## NaLaRu₂O₆ (sodium lanthanum ruthenium oxide) (Amm2)
PBEsol results
remark: doubtful: it includes the strain energy of another functional's geometry
formation energy from the elements: -1.8 eV atom⁻¹

## Te₂MoO₉ (Cmmm)
PBEsol results
formation energy from the elements: -1.2 eV atom⁻¹

## ZnPbSi (zinc lead silicide) (P6₃/mmc)
PBE results
formation energy from the elements: 0.5 eV atom⁻¹

## monoclinic SrBiO₃
r2SCAN results
formation energy from the elements: -2.0 eV atom⁻¹

## AlGa₄ intermetallic (P4/nbm)
AM05 results
formation energy from the elements: 0.0 eV atom⁻¹

## ZrHfO₄ (zirconium hafnium oxide) (P2₁/c)
PBEsol results
remark: doubtful
formation energy from the elements: -3.5 eV atom⁻¹

## MgZnSeTe (P3m1)
MACE-MPA-0 (machine-learned potential) results
formation energy from the elements: -0.9 eV atom⁻¹

## Sn₃SiGe₄ (P3m1)
PBEsol+D3(BJ) results
remark: doubtful: it includes the strain energy of another functional's geometry
formation energy from the elements: 0.1 eV atom⁻¹

## 3C-SiC
PBE results
remark: doubtful: it includes the strain energy of another functional's geometry
formation energy from the elements: -0.3 eV atom⁻¹
measured: formation enthalpy -65.3 kJ/mol, or -0.338 eV/atom (cubic, beta, 298.15 K)

## Sc₂AlN₃ (scandium aluminum nitride) (C2/m)
PBE results
formation energy from the elements: -1.6 eV atom⁻¹

## α-NaS (P-62m)
PBEsol results
formation energy from the elements: -0.8 eV atom⁻¹
measured: formation enthalpy -94.9 kcal/mol for Na2S2, or -1.03 eV/atom (298 K)

## Ga2AlSb3 (Cm), Cm order
AM05 results
remark: doubtful: it includes the strain energy of another functional's geometry
formation energy from the elements: -0.1 eV atom⁻¹

## RuIn₃ intermetallic (P4₂/mnm)
PET-OMat-S (machine-learned potential) results
formation energy from the elements: -0.1 eV atom⁻¹

## ZrTa₂C₃ (zirconium tantalum carbide) (C2/c)
vdW-DF-cx results
formation energy from the elements: -0.9 eV atom⁻¹

## W₂SSe₃ (Pmm2)
r²SCAN+D3(BJ) results
formation energy from the elements: -0.7 eV atom⁻¹

## Li₂TiWO₆ (lithium titanium tungsten oxide) (P4/mmm)
LDA results
remark: doubtful: it includes the strain energy of another functional's geometry
formation energy from the elements: -2.7 eV atom⁻¹

## MgVPCl (P4/mmm)
PBE results
formation energy from the elements: -0.5 eV atom⁻¹

## CoFe₃ intermetallic (P4/mmm)
PBE results
formation energy from the elements: -0.1 eV atom⁻¹

## SnSi₇C₈ (R3m)
PET-OMAD-S (machine-learned potential) results
formation energy from the elements: -0.1 eV atom⁻¹

## TaW4Mo3 (Cmmm)
r2SCAN results
formation energy from the elements: 0.0 eV atom⁻¹

## Ga₂SeS (P6̄m2)
PET-OMat-S+D3(BJ) (machine-learned potential) results
formation energy from the elements: -0.6 eV atom⁻¹

## GeGa₂S₄ (R3̄m)
rev-vdW-DF2 results
formation energy from the elements: -0.6 eV atom⁻¹

## ThB2C (R-3m)
r²SCAN+SOC results
formation energy from the elements: -0.6 eV atom⁻¹

## Ir₃Pt intermetallic (Imm2)
PBEsol results
formation energy from the elements: 0.2 eV atom⁻¹